DFT results

HF/Si(111)-(2×2) adatom/rest-atom reconstruction (bare) (coverage 0.65 per nm², reacted: split into F (on Si) and H (on Si), 1 F-H bond opened) was studied in RPBE-D3//r2SCAN+rVV10 (remark: the same calculation in r2SCAN+rVV10 missed its lab check; other products may be lower), where its reactive adsorption energy relative to the gas-phase molecule (negative = exothermic) equals -2.26 eV.
Sn(NMe2)4 adsorbed on α-cristobalite SiO2(101) with 4.9 Si-CH3 per nm² (coverage 0.61 per nm², reacted: split into SnC7H21N3 (with CH3 from the surface, unbound) and C2H6N (on Si), 1 Sn-N bond opened) was studied in RPBE-D3//r2SCAN+rVV10 (remark: not checked against measurements; other products may be lower), where its reactive adsorption energy relative to the gas-phase molecule (negative = exothermic) equals -1.51 eV.